GaAlPSb (space group P3m1) by PBE+D3 -> elastic Debye temperature θD 335.1 K
wurtzite AlSb by revPBE -> elastic Debye temperature θD 279.9 K; vs lab value: AlSb (zincblende, F-43m): Debye temperature = 292 K (300 K)